DFT results

According to LDA, BaSrHf2O6 (Imm2, no. 44) has an E_f of -3.8 eV/atom.

At the r2SCAN level, Sn2Ge3 (R-3m) (remark: doubtful) shows a lattice thermal conductivity κ_L along c at 300 K of 7.921 W m⁻¹ K⁻¹.

According to SG4, ZrAgGa2 (P4/mmm, no. 123) (at 1.5 GPa) has a V/N of 17 A^3/atom.

At the r2SCAN level, Ga2SbTe2Se2 (Cm, no. 8) shows a V/N of 30 A^3/atom.

At the LDA level, Al3PAs2 (I-4m2, no. 119) shows an E_f of -0.5 eV/atom.

At the revTPSS level, LaIrSn3 (I4mm, no. 107) shows a V/N of 25 A^3/atom.

At the Hartree-Fock level, Pb2AlNbO6 (I4/m, no. 87) shows a bulk modulus of 197 GPa.

At the r2SCAN level, Sc2InAlGaN5 (Cm, no. 8) shows a V/N of 11 A^3/atom.